{"formula": "BaAu2InSn", "sg": "I-4m2", "case": "(100) surface, 4.6 Å film", "xc": "DFT-r2SCAN", "nearest-neighbor distance averaged over all atoms [Å]": 2.874, "separation of the film's two opposite outermost atomic planes [Å]": 3.004, "minimum atomic pair distance r_min [Å]": 2.749}
{"formula": "tetragonal La2AuZn4Al3", "sg": "P-4m2, #115", "case": "silicon atom occupying an aluminum lattice site (SiAl) (5-fold site), 1 out of 12", "xc": "r2SCAN+SOC", "density of states within about 0.4 eV of the Fermi energy [states/eV per atom]": 0.421}
{"formula": "trigonal TaSeTe", "sg": "P3m1, #156", "xc": "rVV10", "atomic volume [Å^3/atom]": 25.4}
{"formula": "tetragonal Zn2SnSiAs4", "sg": "I-42m, #121", "case": "neutral silicon vacancy defect (VSi), supercell size: 32 atoms", "xc": "DFT-HSE06", "calculated largest gap near E_F [eV]": 0.355, "calculated occupied-unoccupied gap [eV]": 0.000}